According to rev-vdW-DF2, WCl₆* → WCl₅* + Cl* on tetragonal WSi₂(112), Si-terminated, 3.2 N(CH₃)₂ nm⁻² precoverage (1.24 nm² cell) (remark: this method missed its lab check on clean surfaces' barriers; any barrier to entering the layer is left out) has an energy of the activated complex relative to the reactant in the gas phase of -2.06 eV.

According to r2SCAN on HSE06 geometries, an Y dopant on a Zr site (Y_{Zr}) in monoclinic zirconium oxide (charge 0, spin 1/2, about C1 symmetry, nucleus: Zr with 7 O at 2.05 to 2.25 Å, 2.17 Å from the atom with the most spin) (remark: a lower, rearranged state exists) has a ⁹¹Zr quadrupole coupling constant C_Q of 15.2 MHz and a net spin within the atom's Voronoi cell of -0.015 electrons.

According to optB88-vdW on rev-vdW-DF2 geometries, an ordered monolayer of the phosphonic acid C12H24F3O3P (R-PO(OH)2 → RPO3H* + ½ H2, R = 12,12,12-trifluorododecyl) on clean NiAl(110) surface (4.33 molecules per nm², 1 per cell) (remark: not checked against measurements; noisy by about 0.05 eV) has a work function of the bare surface of 4.92 eV.

According to r2SCAN on r2SCAN+rVV10 geometries, reacted HCl (split into Cl (on Ga) and H (on O)) on clean β-Ga₂O₃(010) surface (coverage 0.73 per nm²) (remark: the surface is metastable, as it has a lower form; other products may be lower) has a vacuum level with the adsorbate relative to that of the adsorbate-free surface of 0.18 eV.

According to harmonic transition-state theory on r2SCAN+rVV10//rev-vdW-DF2, the reaction Ti(CH3CH(CH3)O)4* → Ti(CH3CH(CH3)O)3* + CH3CH(CH3)O* on Si-terminated C54-TiSi2(111) precovered with 7.7 CH3 per nm² (1.82 nm² cell) (remark: the same calculation in rev-vdW-DF2 missed its lab check on clean surfaces' barriers; the surface itself rearranges; the layer rearranges into a higher form than its reference, and a lower one may exist; a lower path, on which other bonds change too, may exist; may be too fast, as any rise to the separated fragments isn't counted) has a decadic logarithm of the reactive sticking coefficient at 300 °C in the absence of blocking by the layer of -27.8.

According to r2SCAN+rVV10, the reaction Si-H* + Ta(NMe2)5 → Si-NMe2* + TaH(NMe2)4 (ligand's swap with surface hydrogen) on Si(100)-(2×1):H (one H per dimer atom) (1.18 nm² cell) has a ΔZPE‡ relative to the adsorbed pre-reaction complex of 0.02 eV, a change in zero-point energy from the separated reactants to the transition state of 0.02 eV, a change in zero-point energy upon adsorption, before any reaction of 0.00 eV and a ΔZPE (separated reactants → separated products) of 0.01 eV.

According to DFT-r2SCAN, Al on C's site at the 90° Shockley partial in C [Fd-3m] (Burgers vector 1/6⟨112⟩, line along ⟨110⟩, glide plane (111), core structure: glide set, with the double-period reconstruction, one defect per 10.1 Å of line) has a nearest-neighbor distance of Al at the dislocation core, charge state -1 of 1.81 Å, a Löwdin atomic charge of Al at the dislocation core (defect charge state -1) of 0.98 e, a lowest-energy site to core center distance (q = -1) of 2.4 Å and a percentage excess in Voronoi volume, in the pristine core, at its preferred site in charge state -1 of 11.8 %.

At the RPBE//r2SCAN+rVV10 level, the removal of one surface atom as H2O(g) on TiO₂-terminated tetragonal SrTiO₃(001), initially clean, with 14.9 HCl nm⁻² adsorbed (1.21 nm² cell) (remark: not checked against measurements; a rebuilt layer, which a real surface needn't reach; an upper bound) shows an E_rem, lowest value among the sites found, any ligands sourced from the surface of 0.12 eV.